Compound  Symmetry  System  Functional  Result
tetragonal KTaAs2 (potassium tantalum arsenide)  I-42d  -  WC  calculated lowest direct band-gap energy E_dir 0.758 eV
tetragonal CaNbO3 (calcium niobium oxide)  I4/mcm  -  DFT-HSE06  calculated bandgap 0.00 eV
rhombohedral intermetallic Zr2W3Al  R-3m  -  BEEF-vdW  D(E) averaged from about 0.2 eV below to about 0.2 eV above E_F 1.003 states/eV per atom
orthorhombic Ga6PAs5  C222  -  DFT-r2SCAN  calculated lowest direct band-gap energy E_dir 1.175 eV
TiNb2Mo3  Cmm2  +1.2% biaxial strain in the (100) plane  vdW-DF2  volume per atom 17.9 Å3/atom
tetragonal intermetallic HfRu2In  P4/mmm  -  rSCAN  volume per atom 16.5 Å3/atom
orthorhombic SrCaCo4Ge4 (strontium calcium cobalt germanide)  Cmmm  -  r²SCAN+rVV10  ΔH_f -0.39 eV atom⁻¹
GeSSe  Cmmm  -  DFT (LDA)  volume per atom 23.8 Å3/atom